Computed values

amorphous InGaZnO4 (cooled at 3 K/ps), In atom (with a share of the trapped electrons; neighbours O at 2.22, 2.28, 2.29 and 2.44 Å; nearest metal Zn at 2.57 Å; 2.66 Å from the defect) at interstitial H (charge -1; as a hydroxyl; nearest metals Ga at 2.4 Å, In at 2.4 Å, Zn at 2.4 Å, In at 2.7 Å and Ga at 3.4 Å) by r²SCAN (remark: such values missed their lab check, which had only other elements; a learned potential made the glass; metals trap two of the electrons, and in HSE06 such forms are almost never as stable as charge +1; includes a lasting rearrangement of the glass) => ¹¹⁵In NQCC (C_Q) -280 MHz, EFG tensor asymmetry 0.18
amorphous In-Ga-Zn oxide (In:Ga:Zn = 3:1:1), In atom (bonded to 4 O at 2.01 to 2.13 Å), defect-free, quenched sample 2 by r²SCAN (remark: such values missed their lab check, which had only other elements; a learned potential made the glass) => ¹¹⁵In NQCC (C_Q) 199 MHz, EFG tensor asymmetry 0.71